Simulation summary

half-Heusler CoMnTe
functional: r²SCAN
Co 3d PDOS per atom integrated over occupied states: 8.1
occupied Co 3d band centre relative to EF: -1.65 eV
Mn 3d PDOS per atom integrated over occupied states: 5.6
occupied Mn 3d band centre relative to EF: -2.79 eV
Te 5s PDOS per atom integrated over occupied states: 1.7
occupied Te 5s band centre relative to EF: -13.05 eV

Ba₃WP₄ (Pbca)
functional: r²SCAN+rVV10
Ba 5p PDOS per atom integrated over occupied states: 6.0
mean energy of the filled barium 5p states measured from the valence band edge: -13.04 eV
W 5d PDOS per atom integrated over occupied states: 4.9
P 3p PDOS per atom integrated over occupied states: 4.3
mean energy of the filled phosphorus 3p states measured from the valence band edge: -1.78 eV

In₃SnO₆ (R3̄)
functional: r²SCAN
Sn 5p PDOS per atom integrated over occupied states: 0.9
occupied Sn 5p band centre relative to EF: -7.41 eV
O 2p PDOS per atom integrated over occupied states: 4.9
occupied O 2p band centre relative to EF: -6.20 eV

Sr₃MgZn₂ (P4/mmm)
functional: r²SCAN
Zn 3d PDOS per atom integrated over occupied states: 10
occupied Zn 3d band centre relative to EF: -7.15 eV

LaY₃Pd₂ (Pmc2₁)
functional: r²SCAN
Pd 4d PDOS per atom integrated over occupied states: 9.2
occupied Pd 4d band centre relative to EF: -3.45 eV

Zn7Ga5 (C2/m)
functional: r²SCAN
Zn 3d PDOS per atom integrated over occupied states: 10
occupied Zn 3d band centre relative to EF: -7.90 eV
Ga 4s PDOS per atom integrated over occupied states: 1.5
occupied Ga 4s band centre relative to EF: -6.23 eV
Ga 4p PDOS per atom integrated over occupied states: 2.7
occupied Ga 4p band centre relative to EF: -4.18 eV

ZrTiAgAu (P4mm)
functional: r²SCAN
Au 5d PDOS per atom integrated over occupied states: 9.6
occupied Au 5d band centre relative to EF: -5.17 eV

U₂Fe₃Si₅ (Ibam)
functional: r²SCAN
Si 3p PDOS per atom integrated over occupied states: 2.7
occupied Si 3p band centre relative to EF: -3.90 eV

Pd₂₁Sn₂P₆ (Fm3̄m)
functional: r²SCAN
Pd 4d PDOS per atom integrated over occupied states: 9.2
occupied Pd 4d band centre relative to EF: -3.33 eV
Sn 5s PDOS per atom integrated over occupied states: 1.6
occupied Sn 5s band centre relative to EF: -7.19 eV
Sn 5p PDOS per atom integrated over occupied states: 2.4
occupied Sn 5p band centre relative to EF: -3.84 eV

La2MgZnS5 (Cmc21)
functional: r²SCAN
La 5d PDOS per atom integrated over occupied states: 1.8
La 4f PDOS per atom integrated over occupied states: 0.2
mean energy of the filled lanthanum 4f states measured from the valence band edge: -1.68 eV
Zn 3d PDOS per atom integrated over occupied states: 10
mean energy of the filled zinc 3d states measured from the valence band edge: -6.25 eV
S 3p PDOS per atom integrated over occupied states: 5.0

ScZr₂Ga₆ (P6/mmm)
functional: r²SCAN
Ga 4p PDOS per atom integrated over occupied states: 2.4
occupied Ga 4p band centre relative to EF: -3.59 eV

Fe₄CoRh (C2/m)
functional: r²SCAN
Fe 3d PDOS per atom integrated over occupied states: 6.6
occupied Fe 3d band centre relative to EF: -3.11 eV
Co 3d PDOS per atom integrated over occupied states: 7.8
occupied Co 3d band centre relative to EF: -2.79 eV
Rh 4d PDOS per atom integrated over occupied states: 8.4
occupied Rh 4d band centre relative to EF: -3.30 eV